We ran r2SCAN+U on magnesium iron fluoride (MgFeF<sub>6</sub>) (P4<sub>2</sub>nm) (metal: Li, role: cathode, start: crystal) and found that its capacity for Li down to 1.5 V is 552 mAh/g and its change of volume with Li down to 1.5 V is 10 %.